Calculated properties

According to r2SCAN meta-GGA, orthorhombic LaCuAsP (space group Imm2, no. 44) has an imaginary part of the interband dielectric function at 3 eV of 16 and an imaginary part of the interband dielectric function at 5 eV of 8.0.